According to HISS, V_O close to an interface of Si(001)/SiO₂/La-doped HfO₂ (1.8 Å into the amorphous HfO2 from interface 2, the first interface of SiO2 with HfO2, total charge 0, reaction: among the atoms of the O vacancy + H2, a step that breaks La-H, Hf-H and Hf-H and forms La-H, Hf-H and Hf-H) (remark: one path at one site in one model; not checked against measurements) has a total-energy change from initial to final state of 0.00 eV.
According to HISS, an O monovacancy near the interface of SnO(001) capped with amorphous Al₂O₃ (2.7 Å into the SnO from interface 1, total charge +2, reaction: H in the O vacancy + H on a nearby anion → the vacancy + H2) (remark: one path at one site in one model; not checked against measurements) has a total-energy change from initial to final state of 1.39 eV.
According to r2SCAN+rVV10, a near-interface As dangling bond back-bonded to three Ga atoms in HfO₂/GaAs(110) (1.2 Å into the GaAs from interface 2, the lower (110) face of GaAs against HfO2, total charge 0, reaction: As• + NH3 → As-NH2 + H) (remark: one path at one site in one model; the released atom ends up bonded, not free; not checked against measurements) has a total-energy change from initial to final state of 1.92 eV.
At the RPBE level, a dangling bond of N3≡Ga• type near the SiO₂ interface with both polar faces of Al₀.₂₅Ga₀.₇₅N (0.6 Å into the Al0.25Ga0.75N from interface 1, the metal face, (0001), of Al0.25Ga0.75N against SiO2, total charge 0, reaction: among the atoms of Ga-Cl + H2O, a step that breaks Al-Cl and forms Al-O) (remark: one path at one site in one model; may include a change elsewhere in the stack; the reactants have a lower arrangement; not checked against measurements) shows a total-energy change from initial to final state of -1.25 eV.
According to RPBE, an Hf3≡O• dangling bond near the a-HfO₂/1L WS₂ interface (1.8 Å into the amorphous HfO2 from interface 1, total charge 0, reaction: O-H + H′2 → O-H′ + HH′) (remark: one path at one site in one model; an end point may not be fully relaxed; the path dips below its end; not checked against measurements) has a total-energy change from initial to final state of 0.00 eV.
At the HISS level, a Ge dangling bond back-bonded to three Ge atoms near the GeO₂/Ge(001) interface (1.5 Å into the Ge from interface 2, total charge 0, reaction: Ge-H + H′2 → Ge-H′ + HH′) (remark: one path at one site in one model; not checked against measurements) shows a total-energy change from initial to final state of 0.01 eV.
At the DFT-HSE06 level, an As dangling bond (backed by one As, one Ga and one In) near the interface of Al2O3 on As-terminated In0.5Ga0.5As(001) (1.4 Å into the In0.5Ga0.5As from interface 2, the lower As-terminated (001) face of In0.5Ga0.5As against Al2O3, total charge 0, reaction: As-H + H′2 → As-H′ + HH′) (remark: one path at one site in one model; an end point may not be fully relaxed; the path dips below its start; not checked against measurements) shows a total-energy change from initial to final state of 0.00 eV.
At the r2SCAN+rVV10 level, an O dangling bond (backed by two Al) near the interface of amorphous Al₂O₃ on monolayer MoS₂ (1.7 Å into the amorphous Al2O3 from interface 1, total charge 0, reaction: O-H + H′2 → O-H′ + HH′) (remark: one path at one site in one model; an end point may not be fully relaxed; the path dips below its start; not checked against measurements) shows a total-energy change from initial to final state of -0.17 eV.
At the r2SCAN+rVV10 level, a threefold-coordinated Ge with two Si and one Ge neighbours and an unpaired dangling bond, near SiO₂ on relaxed Si₀.₅Ge₀.₅(001) (0.5 Å into the Si0.5Ge0.5 from interface 2, total charge 0, reaction: Ge• + HCl → Ge-Cl + H) (remark: one path at one site in one model; the released atom ends up bonded, not free; not checked against measurements) shows a total-energy change from initial to final state of -0.70 eV.
According to RPBE, the Ge_2Si≡Ge• defect near the interface of SiO₂ on unstrained Si₀.₂₅Ge₀.₇₅(001) (0.5 Å into the Si0.25Ge0.75 from interface 2, total charge 0, reaction: Ge• + HCl → Ge-Cl + H) (remark: one path at one site in one model; the released atom ends up bonded, not free; the reactants have a lower arrangement; not checked against measurements) has a total-energy change from initial to final state of -0.89 eV.
At the LC-ωPBE level, a near-interfacial As-centered dangling bond (back-bond atoms: 2 Ga) in Al₂O₃-covered, As-terminated GaAs(001) (0.7 Å into the GaAs from interface 1, the upper As-terminated (001) face of GaAs against Al2O3, total charge 0, reaction: among the atoms of As• + NH3, a step that breaks As-As, Al-N and N-H and forms As-N, As-H and Al-N) (remark: one path at one site in one model; the dangling bond's spin starts on another atom; not checked against measurements) shows a total-energy change from initial to final state of 0.77 eV.
According to DFT-HSE06, a Si dangling bond (backed by three O) near the interface of SiO2 on Si(001) (model 3) (3.6 Å into the amorphous SiO2 from interface 2, total charge 0, reaction: Si-H + NH3 → Si-NH2 + H2) (remark: one path at one site in one model; an end point may not be fully relaxed; the reactants have a lower arrangement; the products have a lower arrangement; not checked against measurements) has a total-energy change from initial to final state of -0.23 eV.
At the LC-ωPBE level, a Ge dangling bond (backed by two Si and one Ge) near the interface of SiO2 on relaxed Si0.75Ge0.25(001) (0.9 Å into the Si0.75Ge0.25 from interface 1, total charge 0, reaction: Ge• + HCl → Ge-Cl + H) (remark: one path at one site in one model; the released atom ends up bonded, not free; an end point may not be fully relaxed; the path dips below its start; the path dips below its end; the products have a lower arrangement; not checked against measurements) shows a total-energy change from initial to final state of -0.22 eV.
According to r2SCAN+rVV10, a Si dangling bond (backed by two Si and one O) near the interface of Al2O3 on Si(001) (0.6 Å into the Si from interface 2, the lower (001) face of Si against Al2O3, total charge 0, reaction: Si• + HCl → Si-Cl + H) (remark: one path at one site in one model; the released atom ends up bonded, not free; an end point may not be fully relaxed; the path dips below its start; the path dips below its end; not checked against measurements) has a total-energy change from initial to final state of -1.18 eV.
At the DFT-r2SCAN level, a Ga dangling bond with two Sb and one O back-bond near the Al₂O₃/Ga-terminated GaSb(001) interface (0.2 Å into the GaSb from interface 1, the upper cation-terminated (001) face of GaSb against Al2O3, total charge 0, reaction: Ga• + H2O → Ga-OH + H) (remark: one path at one site in one model; the released atom ends up bonded, not free; the reactants have a lower arrangement; the products have a lower arrangement; not checked against measurements) shows a total-energy change from initial to final state of -0.44 eV.
At the DFT-r2SCAN level, an O vacancy near the interface of amorphous SiO2 on rutile SnO2(101) (1.9 Å into the rutile SnO2 from interface 1, total charge +1, reaction: H in the O vacancy → the vacancy + H on a nearby anion) (remark: one path at one site in one model; not checked against measurements) shows a total-energy change from initial to final state of -0.24 eV.
According to HISS, a Si dangling bond with back-bonds to two Si and one Ge near the interface between the HfO₂/SiO₂ bilayer and Si₀.₇₅Ge₀.₂₅(001) pseudomorphic to Si (0.4 Å into the Si0.75Ge0.25 from interface 1, the upper (001) face of Si0.75Ge0.25 against SiO2, total charge 0, reaction: Si-H + H2O → Si-OH + H2) (remark: one path at one site in one model; the molecule starts bonded to another atom; the products have a lower arrangement; not checked against measurements) has a total-energy change from initial to final state of 1.60 eV.
According to DFT-r2SCAN, a normal Ga-O bond in the near-interface region of Al₂O₃ on GaN(0001) (0.1 Å into the amorphous Al2O3 from interface 1, the Ga face, (0001), of GaN against Al2O3, total charge 0, reaction: Ga-O + H2O → Ga-OH + H-O) (remark: one path at one site in one model; an end point may not be fully relaxed; not checked against measurements) has a total-energy change from initial to final state of 0.00 eV.
At the DFT-r2SCAN level, a •Si≡C_3 centre near the polar-face 4H-SiC/SiO₂ interface (0.8 Å into the 4H-SiC from interface 1, the Si face, (0001), of 4H-SiC against SiO2, total charge 0, reaction: Si-H + H′2 → Si-H′ + HH′) (remark: one path at one site in one model; an end point may not be fully relaxed; the reactants have a lower arrangement; the products have a lower arrangement; the same calculation in HSE06 missed its lab check) shows a total-energy change from initial to final state of 0.00 eV.
According to HISS, an O vacancy near the interface of an amorphous HfO₂ layer on a MoS₂ monolayer (3.1 Å into the amorphous HfO2 from interface 1, total charge +2, reaction: among the atoms of H in the O vacancy + H on a nearby anion, a step that breaks O-H and forms Hf-H, O-H and O-H) (remark: one path at one site in one model; not checked against measurements) has a total-energy change from initial to final state of 0.36 eV.
At the DFT-r2SCAN level, a regular O site near the amorphous SiO₂/β-Ga₂O₃(2̄01) interface (1.4 Å into the amorphous SiO2 from interface 1, total charge +1, reaction: among the atoms of O-H, a step that breaks Ga-O and O-H and forms O-H) (remark: one path at one site in one model; the products have a lower arrangement; not checked against measurements) shows a total-energy change from initial to final state of 0.56 eV.
At the HSE06+D3(BJ) level, an O vacancy near the interface of amorphous HfO2 on monolayer WSe2 (6.3 Å into the amorphous HfO2 from interface 1, total charge 0, reaction: among the atoms of the O vacancy + H2, a step that breaks Hf-O, Hf-O, Hf-O and Hf-H and forms Hf-H and Hf-O) (remark: one path at one site in one model; the start differs between HSE06 and r2SCAN; not checked against measurements) shows a total-energy change from initial to final state of -0.08 eV.
According to HISS, a Si3≡C• dangling bond near the Al₂O₃/4H-SiC(0001) interface (0.9 Å into the 4H-SiC from interface 2, the C face, (000-1), of 4H-SiC against Al2O3, total charge +1, reaction: among the atoms of C-H + H on an anion, a step that breaks C-H, C-Al, O-Al and O-H and forms C-H, C-H, O-Al, Al-O, O-Al, Al-H and Al-O) (remark: one path at one site in one model; not checked against measurements) has a total-energy change from initial to final state of 0.99 eV.